Ni3Sn (Pmmn), (100) face, 8.4 Å thick layer by LDA (remark: doubtful) -> D(E) averaged from about 0.2 eV below to about 0.2 eV above EF 0.951 states/eV per atom
WGe2 (I4/mmm), (100) face, 14.9 Å thick layer by r2SCAN -> D(E) averaged from about 0.2 eV below to about 0.2 eV above EF 0.463 states/eV per atom
Ag2CuSn (P2_1/m) by r²SCAN+SOC -> D(E) averaged from about 0.2 eV below to about 0.2 eV above EF 0.238 states/eV per atom
TaMoC2 (P-6m2) by r2SCAN -> D(E) averaged from about 0.2 eV below to about 0.2 eV above EF 0.498 states/eV per atom, average Fermi velocity 3.711 10⁵ m/s